Calculated properties

MgSb2F8, neutral missing F atom (site 1 of 3) in a sheet, 33-atom host supercell by DFT-r2SCAN → height between the outermost atoms 3.052 Å, mean outward shift of the defect site's first shell of neighbours -0.007 Å, largest shift of a host atom 0.266 Å
HfSeHBr (R3m), nanosheet, 3 monolayers by r2SCAN+D3(BJ) → height between the outermost atoms 17.41 Å, mean spacing of the layers 6.887 Å
HfPtSe2Te2, neutral Pt-on-Hf antisite in a sheet, 36-atom cell by DFT-r2SCAN → height between the outermost atoms 3.377 Å, mean outward shift of the defect site's first shell of neighbours -0.095 Å, largest shift of a host atom 0.368 Å
MnAsSe4, neutral Se-on-As antisite defect in a sheet, 36-atom host supercell by DFT-r2SCAN → height between the outermost atoms 2.970 Å, mean outward shift of the defect site's first shell of neighbours 0.033 Å, largest shift of a host atom 0.040 Å